Simulation summary

* Ag4BaAs2 (001) (P4_2/mnm), 10.7 Å thin film: r2SCAN work function 3.9 eV
* Ga2Ta3N (001) (P4_132), 7.0 Å thin film: HSE03 work function 3.9 eV
* Pr2O2Te (100) (I4/mmm), 7.9 Å thin film: PBEsol work function 2.8 eV
* Ti3Cu4Ge2 (P-62m), (10-10) surface, 15.9 Å film: r2SCAN work function 3.7 eV